Computed values

Si(111), each top Si atom capped by one Cl, after adsorption of 1.7 Cl nm⁻², removal of one surface atom as SiCl(g), 1.15 nm² cell
functional: rev-vdW-DF2//r2SCAN+rVV10
remark: not checked against measurements; a rebuilt layer, which a real surface needn't reach; an upper bound
minimum removal energy over the sites sampled, any ligands coming from the surface: 4.84 eV